First-principles data

With DFT (PBEsol), we obtain for C diffusion along the Σ9 (114)[1-10] STGB in fcc Cu (remark: the same calculation in r2SCAN missed its lab check) an E_m(C_i) along [1-10] of 0.82 eV and an E_m(C_i) along [22-1] of 1.48 eV.